LAK gives ordered Sn0.5Ge0.25Si0.25 [P-4m2] a calculated smallest direct gap of 0.259 eV.